Simulation summary

## WMo3S7Te (Pm, No. 6)
r²SCAN+D3(BJ) results
calculated widest gap in the density of states around E_F: 0.654 eV
calculated electronic gap between occupied and empty levels: 0.654 eV

## YSc4Ir5 (P4/mmm, No. 123), (110) surface, film thickness 9.1 Å
PBEsol results
electron work function: 4.1 eV

## HgSbTeI (Cm, No. 8), (010) surface, film thickness 6.4 Å
HISS results
calculated energy band gap: 1.7 eV

## Sr2MgZn (Fm-3m, No. 225), Ag replacing Mg (Ag_Mg), 1 in every 8 substituted
r2SCAN results
unit-cell edge length a: 8.042 Å
doped-site bond distance d_avg, averaged over the 8 nearest neighbours: 3.379 Å
ΔV/V (per-atom volumes): -1.503 %

## YScO2 (R-3m, No. 166), Bi replacing Sc (Bi_Sc), 1 in every 7 substituted
PBEsol results
remark: doubtful
M_tot per cell: 0.215 μB
largest single-site spin moment (m_max): 0.013 μB

## Ca3MgPd8 (R3m), Ti substituting for Ca (next to 3 Ca, 1 Mg and 12 Pd), 1 in 12
r2SCAN results
substitution energy: 1.6 eV

## Ba2Cu2O3, (100) film, approximately 13 Å thick, indexed in the ordered unit cell, with Ca on the outermost Ba sites
HISS results
E_vac − E_VBM: 5.5 eV

## TaW3N4 (Pmm2), neutral H interstitial, 32-atom cell
HSE06 results
DOS within ~0.4 eV of E_F: 0.328 states/eV per atom

## MgHgI2, (11-20) film, approximately 8 Å thick, indexed in the ordered unit cell, with Br on the outermost I sites
HSE06+D3(BJ) results
E_vac − E_VBM: 5.4 eV

## SrLaGe4 (I-4m2, No. 119), (100) surface, film thickness 6.7 Å
r2SCAN results
remark: doubtful: it includes the strain energy of another functional's geometry
surface formation energy: 0.8 J/m²

## Sc3Al3N2O6 (C2/m, No. 12), Mn replacing Sc (Mn_Sc) (4-fold site), 1 in every 6 substituted
PBEsol+SOC results
M_tot per cell: 3.999 μB
largest single-site spin moment (m_max): 3.593 μB
largest magnitude of the atomic orbital moment μ_L: 0.036 μB

## Pb3Sn3S2Se4 (P-3m1, No. 164)
vdW-DF3-opt1 results
remark: doubtful: it includes the strain energy of another functional's geometry
heat of formation: -0.5 eV per atom

## Nb2CrFe2Ru (C2/m)
RPA@PBEsol results
remark: doubtful: it includes the strain energy of another functional's geometry
heat of formation: -0.1 eV per atom

## La2MnRh4Ge3 (P-4m2), neutral Mn-on-La antisite, 30-atom cell
r2SCAN results
remark: not the ground state
DOS within ~0.4 eV of E_F: 0.527 states/eV per atom
spin polarization near the Fermi level: -6.13 %
M_tot per cell: 16.79 μB
largest single-site spin moment (m_max): 4.577 μB

## Co3Ni2Ag (P-6m2, No. 187)
BEEF-vdW results
total magnetic moment per atom: 1.0 μB per atom

## Ga3Al3P4As2 (Cm, No. 8), neutral missing Al atom (v_Al) (next to 4 P), 36 atoms/cell
r2SCAN results
remark: doubtful: the moment doesn't fit the electron count, so bands are partly filled on this k-mesh
M_tot per cell: 1.222 μB
largest single-site spin moment (m_max): 0.371 μB

## SnSi5Ge6 (P2), neutral Si interstitial, 24-atom cell
HSE06 results
calculated electronic gap between occupied and empty levels: 0.000 eV

## TaNbZn6 (P4/mmm, No. 123)
HSE06 results
DOS within ~0.4 eV of E_F: 0.280 states/eV per atom

## CaPdNiP2 (I-4m2), (100) surface, 4.0 Å film
PBEsol results
DOS within ~0.2 eV of E_F: 0.299 states/eV per atom

## Ba2CuO3 (Immm, No. 71), Ce replacing Ba (Ce_Ba), 1 in every 10 substituted
SG4 results
DOS within ~0.4 eV of E_F: 0.412 states/eV per atom

## Cr2Ni5Rh (I4/mmm, No. 139)
PET-OMat-S (machine-learned potential) results
mean atomic volume: 12 Å³ per atom

## Ti6ZnTe2 (P-62m, No. 189)
PBEsol results
heat of formation: -0.4 eV per atom

## Li4OCl2 (I4/mmm)
HSE06 results
calculated energy band gap: 6.7 eV

## Ag2Te2Se (C2/m, No. 12), (100) surface, film thickness 6.9 Å
mBEEF results
electron work function: 4.7 eV